First-principles data

* CsKMgSnS4 (I222): DFT (PBEsol) bulk modulus B 25 GPa
* ScPdNiGa (No. 216): DFT (PBEsol) bulk modulus B 146 GPa
* CaPtCuGa2 (No. 119): DFT (PBEsol) bulk modulus B 85 GPa
* Zn5S2SeTe2 (No. 160): PET-OMAD-S+D3(BJ) (machine-learned potential) bulk modulus B 64 GPa
* MgTi2C (No. 194): DFT (PBEsol) bulk modulus B 102 GPa
* BeCdSnSiP4 (No. 82): DFT (r2SCAN) bulk modulus B 80 GPa
* RbKOsO2F4 (No. 8): SevenNet-0 (machine-learned potential) bulk modulus B 26 GPa
* HfZr2Fe9 (R-3m): PET-OMat-S (machine-learned potential) bulk modulus B 124 GPa
* ScHfRuCo (No. 216): DFT (PBEsol) bulk modulus B 172 GPa
* Sr2PdAg3Zn4 (P-4m2): DFT (PBEsol) bulk modulus B 66 GPa
* Zr2GaN (No. 160): SevenNet-l3i5 (machine-learned potential) bulk modulus B 157 GPa
* Hf4MoPd3 (No. 123): DFT (PBEsol) bulk modulus B 165 GPa